1. GeTa2V7S18 in P-3m1: hybrid DFT (HSE06) computed band gap 0.00 eV
2. RbBaHfTaO6 in Cmcm: DFT (r2SCAN) bulk modulus 116 GPa
3. CsLaTaNbO7 in Cm: DFT (r2SCAN) energy of formation -3.17 eV per atom
4. Ga4Al2O9 in C2/m: mBJ computed excess of the least direct gap over the band gap in mBJ 0.15 eV